1. HoTeO3Cl in Pnma, No. 62: r²SCAN lattice vibrational free energy at 50 K 53 meV atom⁻¹, lattice vibrational free energy at 100 K 50 meV atom⁻¹, lattice vibrational free energy at 200 K 33 meV atom⁻¹, lattice vibrational free energy at 298 K 9 meV atom⁻¹, lattice vibrational free energy at 600 K -106 meV atom⁻¹, lattice vibrational free energy at 1000 K -314 meV atom⁻¹
2. Ga4CaO7 in Pmn2_1, No. 31: r²SCAN lattice vibrational free energy at 50 K 68 meV atom⁻¹, lattice vibrational free energy at 100 K 66 meV atom⁻¹, lattice vibrational free energy at 200 K 55 meV atom⁻¹, lattice vibrational free energy at 298 K 36 meV atom⁻¹, lattice vibrational free energy at 600 K -55 meV atom⁻¹, lattice vibrational free energy at 1000 K -232 meV atom⁻¹
3. TiCu2Se3 in C2/m, No. 12: r²SCAN lattice vibrational free energy at 50 K 29 meV atom⁻¹, lattice vibrational free energy at 100 K 25 meV atom⁻¹, lattice vibrational free energy at 200 K 5 meV atom⁻¹, lattice vibrational free energy at 298 K -25 meV atom⁻¹, lattice vibrational free energy at 600 K -163 meV atom⁻¹, lattice vibrational free energy at 1000 K -405 meV atom⁻¹
4. Fe2MgO4 in Cmcm, No. 63: r2SCAN+U lattice vibrational free energy at 50 K 66 meV atom⁻¹, lattice vibrational free energy at 100 K 65 meV atom⁻¹, lattice vibrational free energy at 200 K 58 meV atom⁻¹, lattice vibrational free energy at 298 K 43 meV atom⁻¹, lattice vibrational free energy at 600 K -38 meV atom⁻¹, lattice vibrational free energy at 1000 K -200 meV atom⁻¹